First-principles data

OH-terminated amorphous SiO2 (4.1 OH nm⁻²), reaction [C2H3O2]* + MoCl5 → Cl* + [C2H3O2]MoCl4 at a full inhibitor layer of acetic acid (bound by AcOH + OH* → C2H3O2* + H2O; 3.4 per nm²), A = 1.45 nm², P = 10 Pa by transition-state theory on optB88-vdW//r2SCAN+rVV10 (remark: not checked against measurements; from a constrained structure, not a true saddle; one patch of a glass that a learned potential made; the slab has a lower form; with estimated vibrations) => log10 of the net rate per site in s⁻¹, ignoring competing reactions (250 °C) -5.6, log10 of the net rate per site in s⁻¹, ignoring competing reactions (400 °C) -4.5, log10 of the net rate per site in s⁻¹, ignoring competing reactions (550 °C) -3.8